{"formula": "(101)-oriented alpha-cristobalite SiO2 with 4.9 Q3 Si-OH surface sites per nm²", "case": "gain peak (mostly the O-H stretch of weakly hydrogen-bonded OH bonded to Si) in the infrared difference spectrum (after less before, reacting groups only, field normal to the surface, 20 cm-1 line width) of the step O-H* + SiMe3(NMe2) → O-SiMe3* + HNMe2, 1.6 nm² per periodic cell", "xc": "r²SCAN+rVV10", "remark": "not checked against measurements; the product may have lower forms", "infrared intensity gained (per cell, as that of one line of the same height) [km/mol]": 71}